DFT results

orthorhombic GaPdLa [Pnma, no. 62], (100) slab by DFT (r2SCAN) => specific surface energy 1.11 J/m^2
monoclinic AlBi₈Lu₇O₃₂ [C2, no. 5], (111) slab by DFT (r2SCAN) => specific surface energy 1.01 J/m^2
tetragonal SnTi₂PbO₆ [P4mm, no. 99], (210) slab by DFT (r2SCAN) => specific surface energy 0.91 J/m^2
orthorhombic PtSi [Pnma], (101) surface by r2SCAN+rVV10 => specific surface energy 1.70 J/m^2
Pb5Bi4 [C2/m], (20-1) surface by r2SCAN+rVV10 => specific surface energy 0.39 J/m^2
rhombohedral CaGeB₂O₆ [R3̄, no. 148], (101̄4) slab by DFT (r2SCAN) => specific surface energy 0.81 J/m^2
triclinic Cd₁₂RhAs₂₃ [P1, no. 1], (103) slab by r2SCAN+rVV10 (remark: may be polar) => specific surface energy 0.65 J/m^2
monoclinic MoTaTi₄ [C2/m, no. 12], (201̄) slab by DFT (r2SCAN) => specific surface energy 2.12 J/m^2
cubic IrCr₃ [Pm3̄n, no. 223], (111) slab by DFT (r2SCAN) => specific surface energy 2.48 J/m^2
monoclinic VTi₅C₃ [C2/m, no. 12], (101̄) slab by DFT (r2SCAN) => specific surface energy 2.67 J/m^2
ThNi5Si3 [Cmcm], (011) surface, no spin by DFT (r2SCAN) => specific surface energy 2.07 J/m^2
monoclinic Sc₂Sr₂O₅ [C2/m, no. 12], (111) slab by DFT (r2SCAN) (remark: perhaps lowered by a distortion) => specific surface energy 0.89 J/m^2
ThCo2Ge2 [I4/mmm], (116) surface by DFT (r2SCAN) => specific surface energy 1.46 J/m^2
CaPtSi [P213], (111) surface by DFT (r2SCAN) => specific surface energy 1.33 J/m^2
Ir3InGa2 [P-3m1], (0001) surface by DFT (r2SCAN) => specific surface energy 1.24 J/m^2
tetragonal GaPd₅P [P4/mmm, no. 123], (113) slab by DFT (r2SCAN) => specific surface energy 1.50 J/m^2
B20 rhenium monosilicide, (221) slab by DFT (r2SCAN) => specific surface energy 2.58 J/m^2
NaLiBi2 [P4/mmm], (110) surface by DFT (r2SCAN) (remark: perhaps lowered by a distortion) => specific surface energy 0.35 J/m^2
orthorhombic ordered CdSe₀.₇₅S₀.₂₅ [Pmn2₁, no. 31], (120) slab by r2SCAN+rVV10 => specific surface energy 0.46 J/m^2
monoclinic Nb₂TiCdO₈ [P2, no. 3], (011) slab by DFT (r2SCAN) => specific surface energy 1.16 J/m^2
monoclinic GaCoFe₃ [Cm, no. 8], (201̄) slab by DFT (r2SCAN) => specific surface energy 2.00 J/m^2
monoclinic Al₁₂Sc₁₁LaN₂₄ [Pm, no. 6], (010) slab by DFT (r2SCAN) => specific surface energy 1.53 J/m^2
orthorhombic CoSrO₂ [Cmcm, no. 63], (110) slab by DFT (r2SCAN) => specific surface energy 0.81 J/m^2
orthorhombic AlYGeO₅ [Pbam, no. 55], (201) slab by DFT (r2SCAN) => specific surface energy 1.34 J/m^2